Computed values

GGA-PBEsol predicts that a D0a TaNi3(100) slab (4.2-Å-thick slab) has a workfunction of 4.78 eV.

LDA gives the (0001) surface of Nb2WMo2 [R-3m] (9.2 Å film) a workfunction of 3.78 eV.

GGA-PBEsol predicts that the (110) surface of MnRh [Pm-3m] (4.2 Å film) has a workfunction of 4.73 eV.

r²SCAN predicts that a (100) film of Al2Cu (about 9 Å thick) has a workfunction of 4.14 eV.

optB88-vdW gives the (100) surface of TiNiGe2 [Pmn21] (5.8 Å film) a workfunction of 4.46 eV.

rev-vdW-DF2 gives the (11-20) surface of TaWMo [P3m1] (6.8 Å film) a workfunction of 5.03 eV.

PW91 predicts that a tetragonal ordered Pb2Si0.5Ge0.5(101) slab [P4/mmm] (12.4-Å-thick slab) has a workfunction of 3.73 eV.

GGA-PBE gives the (110) surface of half-Heusler YAuSn [F-43m] (7.0 Å film) a workfunction of 4.06 eV.

LDA gives a sheet of 4Hb-TaSe2 [P63/mmc] (4 layers) (remark: doubtful) a workfunction of 5.69 eV.

LAK predicts that a marcasite-type RuSb2(010) slab (6.7-Å-thick slab) has a workfunction of 4.76 eV.

GGA-PBEsol gives a hexagonal HfMoN2(11-20) slab [P-6m2] (7.2-Å-thick slab) a workfunction of 3.21 eV.

r2SCAN+rVV10 gives an orthorhombic Ru2CoNi3Al6(010) slab [Cmmm] (12.5-Å-thick slab) a workfunction of 5.00 eV.

GGA-PBE predicts that a rock-salt AlAs(001) slab (15.9-Å-thick slab) has a workfunction of 4.68 eV.

RPBE gives a hexagonal TiMoN2(11-20) slab [P-6m2] (3.5-Å-thick slab) a workfunction of 3.37 eV.

GGA-PBE gives the (100) surface of CoCu [C2/m] (12.3 Å film) a workfunction of 4.85 eV.

r²SCAN gives the (11-20) surface of ZrTiC2 [R-3m] (8.0 Å film) a workfunction of 3.71 eV.